[TASK] vacant O site near the boundary between non-crystalline SiO₂ and non-crystalline InGaZnO₄ (model 2), site with 1 Si and 2 Zn neighbors in amorphous SiO₂, 0.5 Å away from interface 2 (remark: one site in one model; shallow levels aren't counted; includes a wider rearrangement of the stack): preferred charge state for a Fermi level at the valence band top of amorphous InGaZnO₄ = 2 e, charge state of lowest formation energy at the conduction band minimum of amorphous InGaZnO₄ = 0.00 e
[TASK] O vacancy next to 2 substitutional N on 2 neighboring O sites, near the interface of amorphous Al₂O₃ on amorphous InGaZnO₄, 5.1 Å from interface 1 on the amorphous Al₂O₃ side (remark: one site in one model; shallow levels aren't counted; the defect moves or rebonds away from this site; includes a wider rearrangement of the stack): preferred charge state for a Fermi level at the valence band top of amorphous InGaZnO₄ = 3 e, charge state of lowest formation energy at the conduction band minimum of amorphous InGaZnO₄ = 0.00 e